First-principles data

* ordered GeS0.5Se1.5 (space group C2): GGA-PBEsol unit-cell edge length a 8.125 Å, b 9.452 Å, lattice parameter c 8.126 Å, mass density 4.410 g/cm³, average nearest-neighbour interatomic distance 2.317 Å, β angle of the conventional unit cell 91.09 deg